{"formula": "Li₃YIn₂S₆", "sg": "C2/m, No. 12", "xc": "HSE06+D3", "heat of formation [eV/atom]": -1.44}
{"formula": "dicobalt germanide", "sg": "Cmcm, No. 63", "xc": "DFT-r2SCAN", "heat of formation [eV/atom]": 0.08}
{"formula": "Mg₄Co₂TiO₈", "sg": "I4/mmm, No. 139", "xc": "DFT-r2SCAN", "heat of formation [eV/atom]": -2.52}
{"formula": "Mn₅Fe₃As₄", "sg": "P-42m, No. 111", "xc": "DFT-r2SCAN", "heat of formation [eV/atom]": -0.33}